bare Rh(111), surface Rh atom (bonded to 9 Rh, and to Cl and Nb of the adsorbate; 0.1 Å above the adsorbate-free surface's top heavy atom; one of 2 alike) beside reacted NbCl5 (split into Cl4Nb (on Rh) and Cl (on Rh)), coverage 1.01 per nm²
functional: r²SCAN ΔSCF on r²SCAN+rVV10 geometries
remark: its lab check passed, but had no case like this; other products may be lower
Rh 3d5/2 core-level binding energy relative to EF (calibrated against one experimental peak): 306.95 eV
binding energy offset of the rhodium 3d5/2 photoemission peak from the substrate's own peak: -0.27 eV
Rh 3d5/2 CLS in the initial-state approximation, relative to the substrate peak: -0.38 eV
final-state contribution to the Rh 3d5/2 core-level shift relative to the substrate peak: 0.11 eV